First-principles data

[B3LYP-D4/C-PCM with 12 explicit outer waters] aqueous [Co(C2H3N3)2(H2O)4]²⁺, octahedral, quartet, ligand bound by 2 ring N, protonated at ring N ×2; ligand, in any protonation state: 1,2,4-triazole: mean Co–N_ring bond distance = 2.107 Å, mean Co–O(water) bond distance = 2.168 Å, number of solute–outer water hydrogen bonds with the solute as donor = 9, number of H-bonds accepted by the solute from the outer waters = 4
[r2SCAN+rVV10] a 5-layer stack of WSe2 in AbA CaC AbA BaB AbA stacking, sites lettered from the bottom, anions in capitals (remark: not checked against measurements): Eb per interface = 22.20 meV/Å², Δφ (electrostatic potential in vacuum, above minus below) = -0.7 mV, vertical 2D polarization (up is positive) = -0.006 pC/m
[HSE06 + Boltzmann transport with a constant mean free path] Li2ZnGe (space group P63/mmc, no. 194), at the r2SCAN equilibrium geometry (remark: not checked against measurements): orbital MR (B ⊥ I, Bλ = 100 T nm, three-axis average) = 3.0 %, orbital MR (B ⊥ I, Bλ = 1000 T nm, three-axis average) = 68 %, relative resistivity change from orbital motion in a longitudinal magnetic field, averaged over three axes at Bℓ = 100 T nm = 0.22 %, relative resistivity change from orbital motion in a longitudinal magnetic field, averaged over three axes at Bℓ = 1000 T nm = 3.4 %
[DD-r2SCAN] wurtzite AlN (space group P63mc, no. 186), substitutional cobalt impurity at the aluminum site, ground-state configuration in each charge state (remark: not checked against measurements): algebraically smallest eigenvalue of Pij, the elastic dipole tensor, in the 0 charge state (positive if the crystal expands) = 2.1 eV, P2 (q = 0), elastic dipole tensor eigenvalue with P1 ≤ P2 ≤ P3 (positive for expansion) = 2.2 eV, elastic dipole tensor, max. principal value (q = 0, > 0 for expansion) = 3.6 eV